DFT results

Crystal; Space group; System; Method; Result
orthorhombic Mn2TcV3; Cmmm, No. 65; -; r2SCAN meta-GGA; "shear modulus G 97 GPa; modulus of elasticity in tension 232 GPa"
trigonal neodymium oxyselenide; P-3m1, No. 164; (01-11) surface; r2SCAN meta-GGA; E_surf 0.7 J/m^2
rhombohedral C2Mo2O2W; R-3m, No. 166; (01-15) surface; r2SCAN meta-GGA; E_surf 3.0 J/m^2
C14 Laves phase ErRe2; -; -; r2SCAN meta-GGA; "Wulff shape elongation 1.04; Wulff shape flatness 1; area fraction of the dominant facet family in the Wulff shape 30 %; surface energy weighted by Wulff facet area fractions 2.48 J/m^2; Wadell sphericity of the Wulff polyhedron 0.97"